Sn₂SeS in Pmc2₁, orthorhombic, temperature: 900, bands: hse06, carriers: electrons, doping: 19; strained cells' stresses (r²SCAN+rVV10); longitudinal elastic modulus (AMSET input) 59 GPa
HfZrOs₂ intermetallic in Fm-3m, cubic, (100) face; DFT-r2SCAN; work function Φ 3.4 eV
AlZnGeP₃ in Cm, monoclinic, temperature: 300; Boltzmann equation in PET-MAD, on a structure that the potential relaxed and DFT didn't; mean phonon thermal conductivity κph at 300 K from the Peierls-Boltzmann equation with a learned interatomic potential 30.14 W m⁻¹ K⁻¹; κph at 300 K along the most thermally conductive direction, from the BTE using a machine learning potential (MLP) 33.88 W m⁻¹ K⁻¹; lattice thermal conductivity along the least conductive direction at 300 K (BTE, machine-learned potential) 27.51 W m⁻¹ K⁻¹; ratio of maximum to minimum directional lattice thermal conductivity at 300 K from the Boltzmann transport equation with a machine learning interatomic potential 1.23; mean lattice contribution to the thermal conductivity at 300 K with all elements monoisotopic (Boltzmann equation, machine-learnt potential) 31.59 W m⁻¹ K⁻¹; mean relative phonon linewidth at 300 K (BTE, machine-learning potential) 0.70 %
Bi₃LuPbSi₃O₁₃ in P6₃, hexagonal; DFT-r2SCAN; volumetric mass density 7.55 g cm⁻³; energy relative to competing phases 13 meV per atom; crystal binding energy relative to isolated atoms 5.48 eV/atom